Within DD-r2SCANH, CsAuSe3 (space group C2/c) (+3.6% shear strain between [001] and [010]) is found to have a calculated Eg of 1.69 eV.
hexagonal MoNb4N5 (space group P-6m2, No. 187) was studied in DFT-LDA, where its calculated Eg equals 0.00 eV.
Within GGA-PBEsol, Rh2CoNi (space group C2/m) is found to have a calculated Eg of 0.00 eV.
Within r2SCAN meta-GGA, trigonal GaAl2P2As (space group P3m1, No. 156) is found to have a calculated Eg of 1.73 eV.